With transition-state theory on HSE06-D3(BJ)//r2SCAN+rVV10, we obtain for the reaction O-H* + PCl3 → O-PCl2* + HCl on a-HfO$_2$ (6.7 OH/nm²) (10 Pa gas pressure, 1.19 nm² cell) (remark: r2SCAN+rVV10 missed its lab check on sticking probabilities; one patch of a glass that a learned potential made; other bonds change too; with estimated vibrations) a log10 of the forward rate constant from the adsorbed state (s⁻¹) at 250 °C of 4.8.
With transition-state theory on optB88-vdW//r2SCAN+rVV10, we obtain for the reaction [C6H6N]* + MoO2Cl2 → Cl* + [C6H6N]MoO2Cl at a full inhibitor layer of aniline (bound by aniline + OH* → C6H6N* + H2O; 3.4 per nm²), less one molecule per cell, on amorphous SiO2 with 4.1 OH per nm² (1.45 nm² cell, gas at 10 Pa) (remark: not checked against measurements; one patch of a glass that a learned potential made; the slab has a lower form; with estimated vibrations) a log10 of the forward rate constant from the adsorbed state (s⁻¹) at 400 °C of 1.4.
Calculations on the reaction RuO4 → RuO3* + O* at a full inhibitor layer of butanethiol (bound by BuSH → C4H9S* + ½ H2; 5.7 per nm²) on clean Ru(0001) (10 Pa gas pressure, 1.57 nm² cell) with transition-state theory on rev-vdW-DF2//r2SCAN+rVV10 (remark: not checked against measurements; each molecule is taken to wait as the bound ion; from a constrained structure, not a true saddle; the adsorbed precursor is ionized, so this holds only at about one per cell; the inhibitors move aside, over an unknown barrier; the rate leaves out the wait in a deeper state, so may be far too fast; the top may be a constrained point on the way into the layer; with estimated vibrations) yield a log10 of the forward rate constant from the adsorbed state (s⁻¹) at 250 °C of -2.9.
With transition-state theory on rev-vdW-DF2//r2SCAN+rVV10, we obtain for the reaction O-[C3H9Si]* + Zr(NMe2)4 → O-Zr(NMe2)3* + [C3H9Si]NMe2 (Zr(NMe2)4 = tetrakis(dimethylamido)zirconium) at a full inhibitor layer of (dimethylamino)trimethylsilane (bound by SiMe3(NMe2) + H* → SiC3H9* + C2H7N; 3.0 per nm²), less one molecule per cell, on hydroxylated monoclinic ZrO$_2$($\bar{1}$11) with 4.5 bridging OH nm⁻² (10 Pa gas pressure, 1.33 nm² cell) (remark: not checked against measurements; from a constrained structure, not a true saddle; the top may be a constrained point on the way into the layer; with estimated vibrations) a log10 of the forward rate constant from the adsorbed state (s⁻¹) at 250 °C of -0.4.
With transition-state theory on HSE06-D3(BJ)//r2SCAN+rVV10, we obtain for the reaction Si-H* + SiMe3(NMe2) → Si-SiMe3* + HNMe2 (SiMe3(NMe2) = (dimethylamino)trimethylsilane) on Si(100)-2×1 fully covered by H–Si–Si–OH dimers with the same orientation along the row (10 Pa gas pressure, 1.18 nm² cell) (remark: r2SCAN+rVV10 missed its lab check on sticking probabilities; with estimated vibrations) a log10 of the forward rate constant from the adsorbed state (s⁻¹) at 250 °C of -2.7.
Calculations on the reaction [S]* + Hf(OtBu)4 → OtBu* + [S]Hf(OtBu)3* (Hf(OtBu)4 = tetrakis(tert-butoxo)hafnium) at a full inhibitor layer of butanethiol (bound by BuSH → C4H9* + S* + ½ H2; 2.7 per nm²) on bare W(110) (1.48 nm² cell, gas at 10 Pa) with transition-state theory on optB88-vdW//r2SCAN+rVV10 (remark: not checked against measurements; with estimated vibrations) yield a log10 of the forward rate constant from the adsorbed state (s⁻¹) at 250 °C of -13.4.
Calculations on the reaction [C2H3O2]* + MoCl5 → Cl* + [C2H3O2]MoCl4 at a full inhibitor layer of acetic acid (bound by AcOH + NH2* → C2H3O2* + NH3; 4.3 per nm²) on amorphous Si3N4 with 4.3 NH2 and 4.3 NH per nm² (1.16 nm² cell, gas at 10 Pa) with transition-state theory on optB88-vdW//r2SCAN+rVV10 (remark: not checked against measurements; an unconfirmed saddle; its edge-sharing tetrahedra may be unusually reactive; one patch of a glass that a learned potential made; the slab has a lower form; with estimated vibrations) yield a log10 of the forward rate constant from the adsorbed state (s⁻¹) at 400 °C of -1.1.
Calculations on the reaction HCOOH → CHO2* + H* (by C-H scission) on bare Cu(111) (0.88 nm² cell, gas at 10 Pa) with transition-state theory on rev-vdW-DF2//r2SCAN+rVV10 (remark: this method missed its lab check on sticking probabilities; with estimated vibrations) yield a log10 of the forward rate constant from the adsorbed state (s⁻¹) at 250 °C of 3.0.
Calculations on the reaction [C6H6N]* + HfCl4 → Cl* + [C6H6N]HfCl3 at a full inhibitor layer of aniline (bound by aniline + OH* → C6H6N* + H2O; 4.2 per nm²), less one molecule per cell, on Cu$_2$O(100) slab with 5.6 bridge-bonded OH per nm² (native Cu oxide model) (10 Pa gas pressure, 1.43 nm² cell) with transition-state theory on rev-vdW-DF2//r2SCAN+rVV10 (remark: not checked against measurements; a surface atom is drawn up, over an unknown barrier; from a constrained structure, not a true saddle; the products lie above the transition state; with estimated vibrations) yield a log10 of the forward rate constant from the adsorbed state (s⁻¹) at 250 °C of 3.0.
Calculations on the reaction O-[C3H9Si]* + WCl5 → O-WCl4* + [C3H9Si]Cl at a full inhibitor layer of (dimethylamino)trimethylsilane (bound by SiMe3(NMe2) + H* → SiC3H9* + C2H7N; 2.7 per nm²) on a-Al$_2$O$_3$ (7.2 OH/nm²) (10 Pa gas pressure, 1.11 nm² cell) with transition-state theory on optB88-vdW//r2SCAN+rVV10 (remark: not checked against measurements; one patch of a glass that a learned potential made; the slab has a lower form; with estimated vibrations) yield a log10 of the forward rate constant from the adsorbed state (s⁻¹) at 400 °C of 1.1.
Calculations on the reaction [C2H3O2]* + Ru(tmm)(CO)3 → [C2H3O2]Ru(tmm)(CO)2* + CO (Ru(tmm)(CO)3 = tricarbonyl(trimethylenemethane)ruthenium) at a full inhibitor layer of acetic acid (bound by AcOH + OH* → C2H3O2* + H2O; 4.1 per nm²), less one molecule per cell, on a-TiO$_2$ (4.1 OH/nm²) (10 Pa gas pressure, 1.46 nm² cell) with transition-state theory on rev-vdW-DF2//r2SCAN+rVV10 (remark: not checked against measurements; an unconfirmed saddle; one patch of a glass that a learned potential made; with estimated vibrations) yield a log10 of the forward rate constant from the adsorbed state (s⁻¹) at 250 °C of -6.4.
With transition-state theory on optB88-vdW//r2SCAN+rVV10, we obtain for the reaction MoO2Cl2 → MoO2Cl* + Cl* at a full inhibitor layer of acetylacetone (enol) (bound by Hacac → C5H7O2* + ½ H2; 3.3 per nm²) on clean Mo(110) (10 Pa gas pressure, 1.54 nm² cell) (remark: not checked against measurements; an unconfirmed saddle; the adsorbed precursor is ionized, so this holds only at about one per cell; with estimated vibrations) a log10 of the forward rate constant from the adsorbed state (s⁻¹) at 400 °C of 1.2.